Task: estimate the r2SCANh result for LiAgB$_{2}$S$_{4}$ [#82].
Answer: alloy formation enthalpy from the I$\bar{4}$2d parent compounds LiBS$_{2}$ and AgBS$_{2}$ 2.722 meV per atom